DFT results

GeSi5C5Sn (P2) | r2SCAN meta-GGA | unit-cell parameter a: 4.683 Å | lattice parameter b: 4.676 Å | c-axis length: 7.329 Å
Zr2AlSi2, (100) slab, ~8 Å thick, indexed on the ordered crystal's axes, outermost Al replaced by Sn | MS-PBEl | N(E) within ~0.2 eV of EF: 0.403 states/eV per atom
In6P3AsSb2 (Pm), Se substituting for P (site 2 of 3), 1 in 6 | DFT (PBEsol) | calculated gap between the highest occupied and lowest unoccupied levels: 0.000 eV
Ir2RhAl3 (P4/mmm), neutral iridium vacancy (V(Ir)), 24-atom host supercell | vdW-DF | N(E) within ~0.4 eV of EF: 0.281 states/eV per atom
Sn3GeSi8 (P3m1), phosphorus replacing silicon (P(Si)) (site 6 of 8), 1 of 24 replaced | DFT-LDA | calculated gap between the highest occupied and lowest unoccupied levels: 0.000 eV
RbHgBiBr6 (P312) | r2SCAN+SOC (remark: doubtful) | electron effective mass m*: 1.60 m_e
hexagonal niobium diboride, phosphorus replacing boron (P(B)), 1 of 16 replaced | r2SCAN meta-GGA | N(E) within ~0.4 eV of EF: 0.372 states/eV per atom
V5W2Cr (I4/mmm) | HSE06 hybrid DFT (remark: doubtful: it includes the strain energy of another functional's geometry) | E_f: 0.09 eV atom⁻¹
Hf2TiSnZn2N2 (Amm2) | r2SCAN meta-GGA | calculated band gap Eg: 0.00 eV
Fe8Pt (I4/mmm), neutral antisite platinum on the iron sublattice (Pt(Fe)) (next to 12 Fe and 2 Pt), Fe-rich environment, 27 atoms per supercell | AM05 (remark: doubtful: it includes the strain energy of another functional's geometry) | defect formation energy: -0.22 eV
ReSeTe, neutral antisite tellurium on the selenium sublattice (Te(Se)) (site 2 of 2) in a sheet, 36-atom host supercell | DFT (PBEsol) (remark: doubtful) | E_vac − E_CBM: 3.86 eV
InGa3P3Sb (Pmm2), neutral interstitial gallium (Ga(i)), supercell size: 32 atoms, reference: pure elements | r2SCAN meta-GGA | defect formation energy: 3.07 eV
Mg2Si3O8 (C2/m) | PBEsol+D3(BJ) | mh* (harmonic average over directions): 2.884 m_e
YbCuSb (P63mc) | HSE06 hybrid DFT (remark: 4f levels left out) | calculated band gap Eg: 0.00 eV
MgZrSn, (001) slab, ~8 Å thick, indexed on the ordered crystal's axes, outermost Sn replaced by Si | DFT-LDA (remark: doubtful) | N(E) within ~0.2 eV of EF: 1.255 states/eV per atom
Mg2SeTe (R-3m) | DFT (PBEsol) | bulk modulus B: 57 GPa